Calculated properties

When the (V(C) + Si(C)) complex in 4H-carborundum (global-minimum configuration found for each charge state) is calculated with r2SCAN (remark: not checked against measurements), the lowest principal value of the elastic dipole (positive if it expands the crystal) (charge +1, Fermi level at the valence band top) is 8.6 eV, the middle principal value of the elastic dipole (positive if it expands the crystal) (charge +1, Fermi level at the valence band top) is 19.9 eV and the highest principal value of the elastic dipole (positive if it expands the crystal) (charge +1, Fermi level at the valence band top) is 29.1 eV.
When Li(Ga) in gallium monophosphide (GaP) (charge -2, atom: P with 3 Ga at 2.31 Å and 1 Li at 2.35 Å, 2.3 Å from the defect) is calculated with r2SCAN, the Bader charge of P (ground state) is -0.89 e and the change in the Bader charge of P (from the perfect crystal) is -0.09 e.
When CH3C(O)CHC(CH2)O* → CH3CCHC(CH2)O* + O* on the Ni/Si-terminated NiSi(010) surface (lattice parameters b < a < c) is calculated with RPBE//rev-vdW-DF2 (remark: not checked against measurements), the reaction energy (each species adsorbed separately) is -0.71 eV.
We ran RPBE//r²SCAN+rVV10 on the removal of one surface atom as TiF4(g) on fluorinated anatase TiO2(001) with 4.7 terminal F per nm², after adsorption of 6.2 HF per nm² (1.28 nm² slab cell) (remark: not checked against measurements; a rebuilt layer, which a real surface needn't reach; an upper bound) and found that its removal energy (at the easiest site found, with any ligands taken from the surface) is 0.06 eV.
We ran r²SCAN on HSE06 geometries on Sr(Al) in aluminium nitride (AlN) (charge +2, spin 3/2, about Cs symmetry, nucleus: Al with 4 N at 1.84 to 1.91 Å, 1.91 Å from the atom with the most spin, mean of 4 alike) (remark: the ground state is unsure; the isotropic part lacks core polarization) and found that its isotropic ²⁷Al hyperfine coupling a is -8.49 MHz and its axial ²⁷Al hyperfine coupling b (A∥ = a + 2b) is 0.19 MHz.
We ran PBEsol on HSE06 geometries on the (Li(i) + N(O)) complex in quartz (silicon(IV) oxide) (P3221) (charge +1, spin 1/2, about C1 symmetry, nucleus: Li with 3 O at 1.94 to 1.98 Å, 1 N at 2.00 Å and 2 Si at 2.58 Å, part of the defect, 2.0 Å from the atom with the most spin) and found that its isotropic ⁷Li hyperfine coupling a is -2.88 MHz, its axial ⁷Li hyperfine coupling b (A∥ = a + 2b) is 2.39 MHz, its quadrupole coupling eQVzz/h of ⁷Li is -0.09 MHz and its net spin on the atom (in its Voronoi cell) is 0.003 electrons.
We ran LAK on r²SCAN geometries on a Zn atom (bonded to 4 O; 2.70 Å from the defect) at interstitial H (charge -1; as a hydroxyl; nearest metals Zn at 2.5 Å, Zn at 2.6 Å, Ga at 2.7 Å, Zn at 2.7 Å and Ga at 2.7 Å) in amorphous oxide of Ga and Zn in the atomic ratio 1:2 (remark: such values missed their lab check; a learned potential made the glass; metals trap two of the electrons, and in HSE06 such forms are almost never as stable as charge +1; includes a lasting rearrangement of the glass) and found that its quadrupole coupling C_Q of ⁶⁷Zn is 28.8 MHz.
When the reaction Ru(PhEt)(chd)(g) + 37/3 O3(g) → Ru(s) + 14 CO2(g) + 9 H2O(g) (PhEt: ethylbenzene, chd: 1,3-cyclohexadiene) is calculated with RPBE//rev-vdW-DF2 (remark: this method missed its lab check, putting depositions too far uphill), the electronic reaction energy is -94.21 eV, the reaction free energy with each gas at 1 bar (200 °C) is -100.26 eV, the reaction free energy with each gas at 1 bar (300 °C) is -101.63 eV and the reaction free energy with each gas at 1 bar (400 °C) is -102.98 eV.
We ran HSE06-D3(BJ)//r²SCAN+rVV10 on the reaction N-SiH2(NHtBu)* + NH2 → N-SiH(NHtBu)* + NH3 (hydrogen abstraction by a radical; following N-H* + SiH2(NHtBu)2 → N-SiH2(NHtBu)* + tBuNH2; the grafted Si is bonded to one NH of the surface) on β-Si3N4(0001) with NH2 at 6.0 × 10¹⁴ cm⁻² and NH at 6.0 × 10¹⁴ cm⁻² (A_cell = 1.50 nm²) (remark: not checked against measurements) and found that its reaction energy (from the separated reactants to the separated products) is -0.86 eV, its reaction energy (from the separated reactants to the separated products, at the best site found) is -0.94 eV, its reaction energy (from the separated reactants to the adsorbed products, before desorption) is -1.15 eV and its desorption energy of the gaseous product is 0.29 eV.
When the reaction Mo(CH2CHCH2)Cp(CO)2* → MoCp(CO)2* + CH2CHCH2* on Mo(321) precovered with 1.8 (Cp) per nm² (slab cell with a surface area of 1.67 nm²) is calculated with harmonic transition-state theory on optB88-vdW//rev-vdW-DF2 (remark: the same calculation in rev-vdW-DF2 missed its lab check on clean surfaces' barriers; the barrier may be far too high, as the path may not begin at the reactant's lowest pose; DFT didn't follow the whole path; may be too fast, as any rise to the separated fragments isn't counted), the log10 of the reaction probability per collision from the gas (300 °C, if the layer doesn't block it) is 0.0.
When an O atom (neighbours Ga at 1.87 Å (which has 4 O), Ga at 1.91 Å (3 O), Ga at 1.95 Å (5 O); 3.55 Å from the defect) at an O vacancy (charge 0; the missing O was bonded to 4 Ga; nearest metals Ga at 2.0 Å, Ga at 2.1 Å, Ga at 2.3 Å, Ga at 2.3 Å and Ga at 3.1 Å) in amorphous form of Ga2O3 is calculated with LAK with a full core hole on r²SCAN geometries (remark: such values missed their lab check; a learned potential made the glass), the shift of the onset of the O K-edge absorption (relative to the same atom without the defect) is -1.16 eV and the shift of the centroid of the O K-edge absorption (relative to the same atom without the defect) is -0.04 eV.
We ran HSE06 on an O vacancy near the interface of SiO2 on the polar faces of Al0.25Ga0.75N (1.4 Å into the amorphous SiO2 from interface 2, the N face, (000-1), of Al0.25Ga0.75N against SiO2, at a site bonded to 2 Si) (remark: one site in one model; a metastable level; not converged with the cell's size; this method missed its lab check) and found that its vertical level above valence band of Al0.25Ga0.75N (charge +2 to +1) is 3.89 eV, its relaxation energy after the vertical transition (charge +2 to +1) is 1.34 eV, its vertical level above valence band of Al0.25Ga0.75N (charge +1 to +2) is 0.87 eV, its relaxation energy after the vertical transition (charge +1 to +2) is 1.69 eV and its mass-weighted displacement ΔQ between the charge states (+2/+1) is 3.6 amu^½ Å.
When Sn(i) in hexagonal germanium(IV) oxide (lowest-energy state along the hop path) is calculated with r2SCAN (remark: depends on the cell's size; a rival form or path lies close; not checked against measurements), the relaxation volume (charge +4, Fermi level at the valence band top) is -19.8 Å³ and the relaxation volume (charge +4, Fermi level at the conduction band bottom) is 6.9 Å³.
When the (V(Ge) + S(Ge)) complex in germanium (Ge) (at the measured lattice, charge -1, spin 1/2, about Cs symmetry, nucleus: Ge with 4 Ge at 2.45 to 2.49 Å, 4.33 Å from the atom with the most spin, mean of 2 alike) is calculated with PBEsol on HSE06 geometries (remark: probably depends on the cell's size; sensitive to the k-mesh), the net spin on the atom (in its Voronoi cell) is 0.031 electrons.
When interstitial Ga at the Lomer edge dislocation in elemental silicon (Si) (Fd-3m) (Burgers vector 1/2⟨110⟩, line along ⟨110⟩, glide plane (001), core structure: 5/7 ring, one defect per 15.4 Å of line) is calculated with r2SCAN (remark: not checked against measurements; the crystal between the cell's cores is strongly sheared), the transition level above the bulk valence band (+1/-1, at the core) is 0.45 eV.
When Pt(C) in carbon (C) (Fd-3m) (net charge: -1, number of unpaired electrons: 3) is calculated with r²SCAN + T-matrix (remark: not checked against measurements; leaves out scattering by the defect's spin or reorientation), the lowest resonant phonon-scattering frequency (sharp or broad, from the scattering phase shifts) is 4.7 THz.
We ran r2SCAN on interstitial Ru in zinc-blende AlAs (F-43m) (in the lowest form on its migration path) (remark: not checked against measurements) and found that its isotropic principal value of the elastic dipole (positive if it expands the crystal) (charge 0) is 2.9 eV.
When interstitial O near the interface of amorphous ZrO2 on amorphous Al2O3 (5.3 Å into the amorphous ZrO2 from interface 1, bonded to 3 Zr at charge +2, bonded to 3 Zr at charge -2) is calculated with r2SCAN (remark: one site in one model; the defect moves or rebonds away from this site; not converged with the cell's size; its depth differs with its charge; the same calculation in HSE06 missed its lab check), the effective correlation energy U (charge +1) is -0.38 eV.
When a Zn atom (bonded to 4 O; 3.04 Å from the defect) at an O vacancy holding one H (charge -1; as H on metal; the missing O was bonded to 1 In, 1 Ga and 1 Zn; nearest metals Ga at 1.5 Å, Zn at 1.9 Å, In at 2.0 Å, Zn at 3.4 Å and Zn at 3.7 Å) in non-crystalline In–Ga–Zn oxide with [In]:[Ga]:[Zn] = 2:1:2 is calculated with r2SCAN (remark: such values missed their lab check; a learned potential made the glass; it may ionize in a larger cell; metals trap two of the electrons, and in HSE06 such forms are almost never as stable as charge +1), the quadrupole coupling C_Q of ⁶⁷Zn is 15.1 MHz and the field-gradient asymmetry η is 0.43.
When a Ga atom (bonded to 4 O; 3.17 Å from the defect) at an O vacancy holding one H (charge +1; as H on metal; the missing O was bonded to 1 Ga and 3 Zn; nearest metals Ga at 1.9 Å, Zn at 2.1 Å, Zn at 2.7 Å, Ga at 2.8 Å and Zn at 3.1 Å) in amorphous oxide of Ga and Zn in the atomic ratio 1:1 is calculated with LAK on r²SCAN geometries (remark: such values missed their lab check; a learned potential made the glass; the sign means little, as η is near 1), the quadrupole coupling C_Q of ⁷¹Ga is 14.1 MHz.
We ran HSE06 on r²SCAN geometries on an O atom (bonded to 2 Ga and 1 Zn; 1.69 Å from the defect) at an O vacancy (charge +2; the missing O was bonded to 2 Ga and 1 Zn; nearest metals Ga at 2.0 Å, Ga at 2.4 Å, Zn at 2.9 Å, Ga at 3.0 Å and Zn at 3.7 Å) in amorphous oxide of Ga and Zn in the atomic ratio 2:1 (remark: such values missed their lab check; a learned potential made the glass; includes a lasting rearrangement of the glass) and found that its quadrupole coupling C_Q of ¹⁷O is -6.60 MHz.
When K(Ta) in elemental tantalum (Ta) (Im-3m) is calculated with r2SCAN (remark: not checked against measurements; may not be converged with the cell's size), the solution energy (against bulk K) is 6.32 eV.
We ran HSE06 on Co(i) in rhombohedral lanthanum aluminium oxide (R-3c) (remark: a lower state may be missing; less sure for a partly filled d or f shell; r2SCAN misplaces the host's 4f levels; the host's gap may be too narrow; this method missed its lab check) and found that its transition level above valence band (+3/+2) is 0.81 eV, its transition level below conduction band (+3/+2) is 4.67 eV, its transition level above valence band (+2/+1) is 2.18 eV, its transition level below conduction band (+2/+1) is 3.30 eV, its transition level above valence band (+1/0) is 4.22 eV and its transition level below conduction band (+1/0) is 1.26 eV.
We ran r2SCAN on an O atom (bonded to 2 In and 1 Zn; 3.50 Å from the defect) at an O vacancy (charge +2; the missing O was bonded to 3 In and 1 Zn; nearest metals In at 2.0 Å, Zn at 2.3 Å, In at 2.4 Å, In at 2.7 Å and In at 3.5 Å) in amorphous oxide of In and Zn in the atomic ratio 1:3 (remark: not checked against measurements; a learned potential made the glass; includes a lasting rearrangement of the glass; without the cell's charged background, about 0.2 eV higher per unit of positive charge; with the core hole its sign may differ) and found that its initial-state O 1s binding-energy shift (relative to its element's mean in the defect-free film) is -0.24 eV and its initial-state O 1s binding-energy shift (relative to the same atom without the defect) is 0.04 eV.